{"compound": "amorphous HfO2 with 6.7 OH per nm²", "system": "reaction [C6H6O3P]* + HfCl4 → Cl* + [C6H6O3P]HfCl3* at a full inhibitor layer of phenylphosphonic acid (bound by PhPO3H2 + OH* → PC6H5O3* + H* + H2O; 3.3 per nm²), 1.19 nm² cell", "method": "optB88-vdW//r2SCAN+rVV10", "remark": "not checked against measurements; one patch of a glass that a learned potential made; the top may be a constrained point on the way into the layer; the top of the way in, as none of the reaction's own was located", "transition-state energy (relative to the separated reactants) [eV]": -0.59}